Q: What does r2SCAN give for the (1 0 0) surface plane of CoFe5Ge6 (P2/m) (terminated by a half layer of FeCo over FeGe3)?
A: The work function is 4.24 eV.

Q: What does r²SCAN with HSE06 band edges give for a silicon-for-boron substitution in Ba2CaB2O6 (C2/m)?
A: The spectral width of the emission at T = 300 K (h⁺ capture, initial q = 0) is 0.91 eV.

Task: estimate the r2SCAN result for the (0 1 0) surface plane of Cu3POSe3 (Cm) (terminated by CuPOSe over Cu).
Answer: work function 5.45 eV

Q: What does r2SCAN give for vacancy-assisted diffusion of substitutional phosphorus on arsenic sites in zinc-blende BAs (F-43m) (+1 charge state) (remark: r2SCAN's barrier changed by +0.53 eV from the smaller supercell to the larger, so it may not be converged in the cell's size; The final single points moved r2SCAN's barrier by -0.16 eV, so it depends on the k-points, or on which electronic state a run finds; In r2SCAN the search met a form with two or more host atoms on other elements' sites, 4.3 eV under the path's top; In r2SCAN a state with 2 unpaired electrons is lower at the lowest form or the saddle, and no path was calculated in it)?
A: The ΔE_m for 3D migration is 5.91 eV.